Calculated properties

We ran DFT (r2SCAN) on Nb2C in R-3m and found that its magnetic moment is 0.00 μB/atom.

We ran DFT (r2SCAN) on LiZr2O2N in P-3m1 and found that its magnetic moment is 0.00 μB/atom.

When Cu₃AgO₄ in P6̄m2, no. 187 is calculated with DFT (r2SCAN), the magnetic moment is 0.00 μB/atom.

We ran hybrid DFT (HSE06) on V₈Hf₃RaO₂₄ in P1̄, no. 2 (remark: the magnetic order is undecided) and found that its magnetic moment is 0.17 μB/atom.